Simulation summary

Within DFT-PBEsol, rock-salt sodium bromide (+4.5% biaxial strain in the (001) plane) is found to have a density of 3.047 g/cm³, a mean distance to the nearest neighbour of 2.916 Å, a shortest distance from Na to its first shell of neighbours of 2.916 Å, a longest distance from Na to its first shell of neighbours of 3.101 Å and a strain normal to the (001) plane of -1.723 %. In experiments on unstrained NaBr (Fm-3m), the density is 3.205 g/cm³. Within DFT (r2SCAN), PdSnTe2S2 (space group P2/m, no. 10) is found to have a density of 6.031 g/cm³, a mean distance to the nearest neighbour of 2.606 Å, a lattice constant a of 5.822 Å, a lattice constant b of 3.823 Å, a lattice constant c of 6.735 Å and a β of the conventional cell of 90.89 °.